Computed values

cleavage of the Ir(OAc)–OAc bond in gas-phase Ir(OAc)2 was studied in B2GP-PLYP-D3(BJ)//ωB97X-D3(BJ) (remark: not checked against measurements; a ground state's spin is unsure), where its ΔE_diss(0 K) equals 5.09 eV.
Pca2₁ ZrO2 with an uncompensated oxygen-vacancy concentration of 6.25% of the O sublattice (fully relaxed Zr32O60 supercell) was studied in PBEsol (remark: not checked against measurements), where its unit-cell parameter a equals 5.253 Å, its b-axis lattice constant equals 5.054 Å and its lattice constant c equals 5.025 Å.
Within PBE0-D3(BJ) on r2SCAN+rVV10 geometries, the reaction B-N + HF → B-F + H-N of one molecule with one B-N bond in amorphous sp²-bonded BN (at one 1.46 Å bond picked as typical, with the attacked B bonded to 3 N, and the leaving N to 3 B at angles of 121° and 129° to the bond) (remark: the same calculation in r2SCAN+rVV10 missed its lab check on reaction energies; the glass is a bond-switching model) is found to have a net reaction energy E_rxn (reference: molecule in vacuum and empty glass matrix, negative values favorable) of -0.49 eV.
the reaction Co(tmeda)Cl2* → CoCl2* + tmeda* on Co/Si-terminated CoSi(100) (tmeda: tetramethylethylenediamine) was studied in harmonic transition-state theory on rev-vdW-DF2 (remark: this method missed its lab check on barriers; no saddle, and the path may rise further), where its log10 k_fwd (s⁻¹) at 200 °C equals 12.3, its log10 k_fwd (s⁻¹) at 300 °C equals 12.5, its log10 k_fwd (s⁻¹) at 400 °C equals 12.6, its log10 of the reverse rate constant in s⁻¹ at 300 °C, per site at unit coverages equals 10.5 and its log₁₀ of the surface reaction probability per collision from the gas phase at 300 °C equals 0.0.
the wet-etch reaction in which aqueous OH⁻ breaks the Ge-Ge bond of germanium modeled as a GeH(GeH3)2-GeH3 cluster (1 M etchant, +3 explicit H2O, direct reaction, no adduct formed) was studied in ωB97M-V/SMD//B3LYP-D4 (remark: this method missed its lab check), where its relative electronic energy of the pre-reactive complex (separated reactants set to zero) equals -25.7 kJ mol⁻¹, its intermediate's electronic energy (after bond scission and attachment of a new group to the center) referenced to the reactants at infinite separation equals 26.1 kJ mol⁻¹, its ΔE(TS2, H transfer) relative to separated reactants equals 66.4 kJ mol⁻¹ and its electronic energy of the product complex relative to the isolated reactants equals -5.1 kJ mol⁻¹.
A Zn-site vacancy complexed with In at the Zn position (V_Zn–In_Zn) in ZnO (charge 0, spin 1/2, about C1 symmetry, nucleus: Zn with 4 O at 1.93 to 2.00 Å, 2.0 Å from the atom with the most spin) was studied in r2SCAN on HSE06 geometries (remark: the isotropic part lacks core polarization), where its ⁶⁷Zn isotropic hyperfine interaction A_iso equals -18.8 MHz and its axial component (A∥ − A_iso)/2 of the ⁶⁷Zn hyperfine tensor equals -2.03 MHz.
Within r2SCAN on r2SCAN+rVV10 geometries, a surface Al atom (bonded to 5 O; 0.7 Å below the adsorbate-free surface's top heavy atom) beside reacted InMe3 (split into CH3In (on O) and 2 × CH3 (on Al)) on clean α-Al2O3(0001) (0.73 nm⁻² coverage) (remark: other products may be lower) is found to have a ground-state partial charge on Al from Bader analysis of 2.48 e and a Bader charge on core-ionised Al, counting the hole's positive charge of 2.91 e.
Within HSE06, Cl_Se point defect in 1L Janus MoSSe (2H), free-standing (remark: not checked against measurements) is found to have a neutral-state formation energy with gaseous Cl2 and solid selenium as the reference phases of 1.03 eV.
Within ωB97M-V//ωB97X-D3(BJ), the gas-phase dissociative ionization e⁻ + MoMe3 → MoMe2 + CH3⁺ + 2 e⁻ (remark: not checked against measurements) is found to have a thermochemical reaction threshold ΔE(0 K) of 12.24 eV.
The band of the rock of SiH2 bonded to C and Ge (mixed with the rock of CH3 bonded to Si; one mode per cell) at the reacting site after the step SiH3CH3(g) → SiH2CH3* + H* (at the two atoms of one dimer (bare Si and bare Ge)) on bare silicon (001) surface with a 2×1 reconstruction (2.4 nm² surface cell) was studied in PBEsol (remark: the product may have lower forms), where its harmonic frequency ω equals 418 cm-1.
Within transition-state theory on rev-vdW-DF2//r2SCAN+rVV10, the reaction Hf(OiPr)4 → Hf(OiPr)3* + OiPr* (Hf(OiPr)4 = tetraisopropoxohafnium) at a full inhibitor layer of acetylacetone (enol) (bound by Hacac → C5H7O2* + ½ H2; 2.7 per nm²), less one molecule per cell, on clean (111) surface of copper (1.48 nm² slab cell, gas phase at 10 Pa) (remark: not checked against measurements; a product has no bond to the surface, and might desorb; from a constrained structure, not a true saddle; the inhibitors move aside, over an unknown barrier; with estimated vibrations) is found to have a log10 of the reverse rate constant in s⁻¹ at 250 °C of -3.8.
Within rev-vdW-DF2, the reaction MoH2Cp2* → MoHCp2* + H* on Mo(321) (remark: this method missed its lab check; the barrier may be too low, as DFT didn't follow the whole path; it probably has a faster way to split) is found to have an activation energy from the adsorbed reactant of 0.08 eV and an ETS − E(gas-phase reactant) of -4.48 eV.
the aqueous equilibrium [Ga(H2O)6]³⁺ + H2P2O7²⁻ ⇌ [Ga(H2P2O7)(H2O)4]⁺ + 2 H2O (ligand, in any protonation state: pyrophosphate) was studied in r2SCAN-D4/SMD//B3LYP-D4 with no outer waters (remark: the same calculation in ωB97M-V/SMD missed its lab check; the method's mean absolute error on like measurements is 8.8 log units), where its log₁₀ K_bind (25 °C) equals 20.7.
Na at the Si position (Na_Si) in ordered Ge0.25Si0.75 in P-4m2 (ordered alloy, Wyckoff position 2g with 2 Si and 2 Ge neighbors at an average distance of 2.38 Å, most favorable growth conditions for this defect, Δμ_Na = -0.42 eV, Δμ_Si = 0 eV) was studied in r2SCAN with HSE06 band edges (remark: not converged with the cell's size; the defect may not keep this charge in a larger cell; not checked against measurements), where its formation energy (charge +2, Fermi level at VBM) equals 4.15 eV.
Within a collision-limit estimate on ωB97M-V//PBE0-D3(BJ), the gas-phase reaction SiF3(NSi2H6) → SiF3 + NSi2H6 (NSi2H6: disilylamido) (remark: not checked against measurements) is found to have an upper bound on log10(k∞/s⁻¹) at 200 °C of -37.9, an upper bound on log10(k∞/s⁻¹) at 300 °C of -27.9 and an upper bound on log10(k∞/s⁻¹) at 400 °C of -20.9.
inward diffusion of F at the Al/Co-terminated CoAl(110) surface (1.5 F atoms/nm², from its most stable site on the surface to that up to 2.15 Å deep) was studied in BEEF-vdW + harmonic transition-state theory on rescaled rev-vdW-DF2 geometries and vibrations (remark: not checked against measurements), where its log₁₀(k/s⁻¹) at 200 °C equals -31.8, its log₁₀(k/s⁻¹) at 300 °C equals -24.2 and its log₁₀(k/s⁻¹) at 400 °C equals -18.8.
Within rev-vdW-DF2, solid Cu2(iPr-guan)2 (molecular crystal, C2221, Z = 2 (primitive cell)) is found to have a mass per unit volume of 1.314 g/cm³, a shortest lattice parameter of 9.844 Å, a median of the three unit-cell edge lengths of 11.272 Å and a largest unit cell dimension of 21.309 Å.
Within rev-vdW-DF2, CH3CH2C* → CH3CHC* + H* on the Mo/Si-terminated (110) surface of tetragonal MoSi2 is found to have a C-H separation at the saddle point for the dissociating bond of 1.76 Å, a magnitude of the imaginary frequency at the transition state in the rigid-slab approximation of 652 cm-1, a Q_ads^TS (Bader, net) of -1.68 e and a zero-point energy correction to the forward activation energy of -0.15 eV.
Within HSE06 on r2SCAN geometries, an In atom (bonded to 5 O; to 4 O without the defect; 2.97 Å from the defect) at an O vacancy (charge +2; the missing O was bonded to 1 In and 1 Ga; nearest metals In at 2.4 Å, Ga at 2.5 Å, In at 3.0 Å, Ga at 3.3 Å and Zn at 3.3 Å) in amorphous InGaZnO4 of low density (4.75 g/cm³) (remark: such values missed their lab check, which had only other elements; a learned potential made the glass; includes a lasting rearrangement of the glass) is found to have a ¹¹⁵In C_Q of -275 MHz.
the gas-phase dissociation SiMe2Et → SiMeEt + CH3 was studied in ωB97M-V//ωB97X-D3(BJ) (remark: not checked against measurements), where its ΔE_diss(0 K) equals 2.56 eV.
Within LAK on r2SCAN geometries, an O atom (bonded to 1 In and 2 Ga; 3.92 Å from the defect) at an O vacancy holding two H (charge +2; as one H on metal and a hydroxyl; the missing O was bonded to 1 In, 1 Ga and 2 Zn; nearest metals Ga at 1.7 Å, Zn at 2.1 Å, Zn at 2.3 Å, In at 2.8 Å and Ga at 3.5 Å) in amorphous oxide with a metal composition of In:Ga:Zn = 1:3:2 (remark: such values missed their lab check; a learned potential made the glass) is found to have a ¹⁷O C_Q of 4.72 MHz.
Ru in an interstitial position (Ru_i) in ferroelectric LiNbO3 was studied in G0W0 from r2SCAN + r2SCAN relaxation energies (remark: a lower state may be missing; less sure for a partly filled d or f shell; a charge may not be stable; the host's gap is unsure; the guest may have taken a host atom's site; not converged with the cell's size; not checked against measurements), where its (3+/2+) level relative to the valence band maximum equals 2.96 eV.
Within r2SCAN+rVV10 on rescaled rev-vdW-DF2 geometries, Ge in place of one Zr atom 1.1 Å below the Si-terminated ZrSi2(021) surface (axes c < a < b, Ge relaxes off the site) (remark: the same calculation in rev-vdW-DF2 missed its lab check on pure metals; metastable, as a structure with a displaced host atom lies lower) is found to have a Ge-for-Zr substitution energy vs. solid germanium and zirconium of 3.78 eV.
Within optB88-vdW//rev-vdW-DF2, the surface reaction CH2OH_ads → HCHO_ads + H_ads on single-crystal Ir(211) (remark: not checked against measurements) is found to have a ΔE of reaction with adsorbates at infinite separation of -0.45 eV.